Computed values

[r²SCAN+rVV10] Zn/Ta co-substituted GaN in the layered hexagonal phase, kept flat, with cation-site fractions of 33.3% and 16.7%, respectively, unstressed, disorder represented by a single Ga₂₄Zn₁₆Ta₈N₄₈ quasirandom cell (remark: not checked against measurements): a-axis lattice parameter = 3.381 angstrom, c = 4.674 angstrom